Crystal	Case	Method	Remark	Result
Bi_5/TaC(100) (clean surface)	most stable isomer not lying flat on the surface	r2SCAN+rVV10	-	shortest Bi-Bi distance within the cluster 3.15 Å; shortest distance to a surface C atom 2.66 Å; net Bader charge on the cluster -0.18 e; net Hirshfeld spin moment on the cluster 0.0 μB; adhesion energy against the free cluster frozen in this shape (positive if bound) 6.23 eV
cluster of 6 Bi atoms on the clean rutile TiO₂(110) surface	most stable isomer not lying flat on the surface	r2SCAN+rVV10	depends on the slab's thickness	shortest Bi-Bi distance within the cluster 2.93 Å; shortest distance to a surface O atom 2.18 Å; net Bader charge on the cluster 1.51 e; net Hirshfeld spin moment on the cluster 0.0 μB; adhesion energy against the free cluster frozen in this shape (positive if bound) 3.01 eV
a 4-atom Bi cluster on monolayer MoTe2	lowest flat-lying form	r2SCAN+rVV10	-	shortest Bi-Bi distance within the cluster 2.94 Å; shortest distance to a surface Te atom 3.73 Å; net Bader charge on the cluster 0.12 e; net Hirshfeld spin moment on the cluster 0.1 μB; adhesion energy against the free cluster frozen in this shape (positive if bound) 0.86 eV